transition-state theory on rev-vdW-DF2//r2SCAN+rVV10 (no better than guessing on published processes) predicts that the initial uptake of Mo(CO)6 after the inhibitor (dimethylamino)trimethylsilane (100 Pa; a layer with a one-molecule gap in each cell wherever it stays) on bare Mo(110) versus amorphous Si3N4 with 4.3 NH2 and 4.3 NH per nm² (precursor at 10 Pa) (remark: this method missed its lab check on sticking probabilities; first steps on ideal surfaces, not a film's selectivity; one patch of a glass that a learned potential made; the slab has a lower form; this approach missed its lab check on selectivity; uptake on Mo(110) may be too high) has a log10 of the uptake rate ratio of Mo(110) to Si₃N₄ at 150 °C of 13.2, a log10 of the uptake rate ratio of Mo(110) to Si₃N₄ at 250 °C of 11.5 and a log10 of the uptake rate ratio of Mo(110) to Si₃N₄ at 350 °C of 10.3.

PBE0-D3(BJ)//ωB97X-D3(BJ) gives the gas-phase oxidative addition Ir(Me-amd)(CO)2 + H2 → IrH2(Me-amd)(CO)2 (Me-amd: N,N'-dimethylacetamidinate) (remark: the same calculation in ωB97M-V missed its lab check on activation energies) a 298 K activation enthalpy for the singlet channel measured from the separated-reactant asymptote of 70.0 kJ mol⁻¹.

ωB97M-V//r2SCAN+rVV10 predicts that an inhibitor layer of 2,2,6,6-tetramethyl-3,5-heptanedione (enol) (bound by Hthd + OH* → C11H19O2* + H2O) on amorphous HfO₂ film surface with an areal OH density of 6.7/nm² (cell footprint 1.19 nm²) (remark: r2SCAN+rVV10 missed its lab check on layers' densities and losses; one patch of a glass that a learned potential made) has a mean reaction energy of the molecules added between 0 and 0.8 per nm² of -1.01 eV, a mean reaction energy of the molecules added between 0.8 and 1.7 per nm² of -1.09 eV and a mean reaction energy of the molecules added between 1.7 and 2.5 per nm² of 1.71 eV.

rev-vdW-DF2//r2SCAN+rVV10 gives the etch step ClF(g) → Cl (on the site's own Si) + F (on the site's own Si), with the surface's Si-Si (the named bond) and Si-F parted (the first reaction of ClF near the Si-Si back bond of (*Si)3SiF) on Si(111) with a full layer of F, one on each top Si atom (simulation cell with a 1.15 nm² cross-section parallel to the surface) (remark: not checked against measurements) an E_ads before reaction (negative = bound) of -0.11 eV and an E(product) − E(separated reactants) of -3.62 eV.

HSE06 on r2SCAN+rVV10 geometries gives monoclinic P21/c ZrO₂ with 6.25% cation-site Sc doping and 1.56% of O sites vacant for charge compensation (in-plane cell vectors of the polar phase's (111) plane scaled by -1% biaxial strain, own orientation of lowest energy, one special quasi-random Zr₃₀Sc₂O₆₃ cell) (remark: not checked against measurements; the monoclinic phase is strongly distorted) an energy relative to the polar orthorhombic Pca2_1 film of 1.1 meV per formula unit.

r2SCAN on HSE06 geometries predicts that a nearest-neighbor N_C–Vac_C pair in C (space group Fd3̄m) (charge -2, spin 1/2, about Cs symmetry, nucleus: N with 3 C at 1.46 Å, part of the defect, 2.73 Å from the atom with the most spin) has a quadrupolar coupling constant C_Q for nitrogen-14 of -7.43 MHz and a Voronoi spin population of the atom of 0.005 electrons.

HSE gives tetragonal (P42/nmc) Hf0.5Zr0.5O2 with Ca on 3.12% of the cation sites and compensating vacancies on 1.56% of the O sites (stress-free, one quasi-random Zr16Hf15CaO63 cell) (remark: not checked against measurements) a calculated E_g (counting any defect levels) of 5.67 eV.

harmonic transition-state theory on r2SCAN+rVV10//rev-vdW-DF2 gives the reaction ZrCpCl* → ZrCl* + (Cp)* on Si-terminated ZrSi2(021) (axes c < a < b) (remark: the same calculation in rev-vdW-DF2 missed its lab check on barriers; DFT didn't follow the whole path) a log10 of the rate constant of the forward reaction in s⁻¹ at 200 °C of -5.6, a log10 of the rate constant of the forward reaction in s⁻¹ at 300 °C of -2.2, a log10 of the rate constant of the forward reaction in s⁻¹ at 400 °C of 0.2 and a log10 of the reverse reaction rate per site in s⁻¹ at unit coverages and 300 °C of 6.6.

ωB97M(2)//PBE0-D3(BJ) predicts that the gas-phase reaction Sb(NMe2)3 + HF → SbF(NMe2)2 + HNMe2 (remark: not checked against measurements; the reactants first form a complex; the barrier from the reactants' complex may be much higher) has a one-step activation enthalpy at 298 K relative to the separated reactants of -39.4 kJ mol⁻¹.

r²SCAN gives a nearest-neighbor As_Si–Vac_O pair in alpha-quartz SiO₂ (space group P3₂21) (charge -1, atom: O with 1 Si at 1.61 Å and 1 As at 1.83 Å, 1.8 Å from the defect) a ground-state q_Bader(O) of -1.42 e and a defect-induced change in the Bader charge on oxygen of 0.20 e.

RPBE//rev-vdW-DF2 predicts that the Langmuir–Hinshelwood step Ti(CH₃CH(CH₂)CH₃)Cl₃(ad) + H(ad) → TiCl₃(ad) + CH₃CH(CH₃)CH₃(ad) on Al₃Ti(110) with Al termination has an E_TS − E_IS, with the reactants adsorbed separately as the initial state of 0.54 eV.

r²SCAN gives an O vacancy with added H near the interface of amorphous Al2O3 on bixbyite In2O3(001) (2.4 Å into the bixbyite In2O3 from interface 1) (remark: one site in one model; not checked against measurements) an energy gain on capture of a free H atom (positive if bound) without change of the charge state +1 of 3.03 eV and an E_bind(H) (isolated-atom reference, exothermic positive, E_F = E_CBM of bixbyite In₂O₃) of 2.64 eV.

ωB97X-D3(BJ) gives gaseous CF3C≡CF (name: tetrafluoropropyne) a min. signed Hirshfeld charge on one F atom of -0.07 e, a most positive F net atomic charge by Hirshfeld partitioning of 0.03 e, a min. signed Hirshfeld charge on one C atom of -0.13 e and a most positive C net atomic charge by Hirshfeld partitioning of 0.23 e.

harmonic transition-state theory on optB88-vdW//rev-vdW-DF2 gives dissociation of adsorbed SiClF into SiF* and Cl* on Si-terminated t-MoSi₂(112) (tetragonal) (remark: the same calculation in rev-vdW-DF2 missed its lab check on barriers) a log10 of the rate constant of the forward reaction in s⁻¹ at 200 °C of 8.9, a log10 of the rate constant of the forward reaction in s⁻¹ at 300 °C of 9.5 and a log10 of the rate constant of the forward reaction in s⁻¹ at 400 °C of 10.0.

PBE0-D3(BJ)//ωB97X-D3(BJ) gives the gas-phase oxidative addition Ru(Me-amd)2(CO) + HCl → RuH(Me-amd)2Cl(CO) (Me-amd: N,N'-dimethylacetamidinate) (remark: the same calculation in ωB97M-V missed its lab check on activation energies; part of the path wasn't followed, so the barrier may be higher; one step's saddle wasn't found in DFT) a TS enthalpy at 298 K relative to separated reactants (singlet pathway, step 1 of 2) of -16.5 kJ mol⁻¹.

r²SCAN predicts that an In atom (bonded to 4 O; 2.54 Å from the defect) at interstitial H (charge +1; as a hydroxyl; nearest metals In at 2.5 Å, In at 2.5 Å, Zn at 2.6 Å, In at 2.7 Å and In at 2.7 Å) in InGaZnO₄ in a low-density amorphous state at 4.75 g/cm³ (remark: such values missed their lab check, which had only other elements; a learned potential made the glass) has a nuclear quadrupole interaction constant C_Q(¹¹⁵In) of -267 MHz and an asymmetry η_Q of the quadrupole coupling tensor of 0.50.

B2GP-PLYP-D3(BJ)//ωB97X-D3(BJ) gives the gas-phase EI fragmentation ReOF₂ + e⁻ → [ReOF]⁺ + F + 2e⁻ (remark: not checked against measurements) a 0 K thermochemical limit for the reaction of 14.70 eV.

PBEsol on rescaled r2SCAN geometries predicts that a self-supporting film (orientation (111), thickness 0.71 nm) of Au (space group Fm3̄m) (3-atomic-layer-thick film) has a N(E_F) of 0.323 states/(eV atom).

DD-PBE0 on r2SCAN geometries predicts that an Cu atom dissolved interstitially in amorphous Zr₂Al₂O₇ (charge state q = -1, electron chemical potential at midgap, average over the cells' most stable sites) (remark: not checked against measurements; a learned potential made the glass; charge or spin leaves the guest in some cells; the glass settled further in some cells) has an E_sol vs. isolated Cu atom of 0.60 eV.

r2SCAN+rVV10 gives the reaction SiH2Cl2(g) → SiH2Cl* + Cl* (dissociative adsorption) at two neighbouring top atoms (bare C and bare C) on otherwise H-terminated 4H-SiC(0001̄) (cell cross-section 0.98 nm² parallel to the surface) (remark: its electronic state is in doubt) a ΔZPE‡ (transition state minus adsorbed state) of -0.03 eV and a ΔE_ZPE of the TS with respect to the separated reactants of -0.02 eV.

harmonic transition-state theory on rev-vdW-DF2 predicts that the reaction SiCl₂F₂(a) → SiCl₂F(a) + F(a) on δ-Ni₂Si(100), Ni termination, b < a < c axis convention (remark: this method missed its lab check on barriers; the path may rise further; only an estimate, as no saddle converged; further bonds break past the saddle) has a log10 of the rate constant of the forward reaction in s⁻¹ at 200 °C of 10.9, a log10 of the rate constant of the forward reaction in s⁻¹ at 300 °C of 11.1, a log10 of the rate constant of the forward reaction in s⁻¹ at 400 °C of 11.3, a log10 of the reverse reaction rate per site in s⁻¹ at unit coverages and 300 °C of 8.5 and a base-10 logarithm of the reactive sticking coefficient at 300 °C of -0.1.

scalar-relativistic LDA gives a pair of neutral Kr and Hg atoms in vacuum (collision: head-on, energy: CM frame, electronic state: lowest found) (remark: not checked against measurements) a minimum interatomic separation R_min in a collision at 1000 eV of 0.712 Å and a minimum interatomic separation R_min in a collision at 3000 eV of 0.519 Å.

r2SCAN+rVV10 gives tetragonal (P42/nmc) Hf₀.₅Zr₀.₅O₂ co-doped with La on 12.5% and Ce on 6.25% of the cation sites, with compensating vacancies on 3.12% of the O sites (zero pressure, one Hf₁₃Zr₁₃La₄Ce₂O₆₂ SQS) (remark: the tetragonal cell is distorted, and is tetragonal only on average) an effective coordination number around La of 7.7, a mean bond distance of La to its bonded neighbours of 2.441 Å, an effective coordination number around Hf of 6.6, a mean bond distance of Hf to its bonded neighbours of 2.132 Å, an effective coordination number around Zr of 6.7 and a mean bond distance of Zr to its bonded neighbours of 2.163 Å.

DLPNO-CCSD(T)/CBS//B3LYP-D4 plus ωB97M-V/SMD solvation gives aqueous Ge-H hydrolysis of the SiGe model cluster GeH(SiH₃)F-H by H2O (associative reaction in pure water with 3 more waters included explicitly) (remark: this method missed its lab check; the change with temperature is unreliable; ωB97M-V's barriers for Ge and SiGe are far above those from measured etch rates) a base-10 logarithm of the per-bond Eyring rate (s⁻¹) in neat water at 80 °C of -11.5 and a base-10 logarithm of the per-bond Eyring rate (s⁻¹) in neat water at 160 °C of -8.5.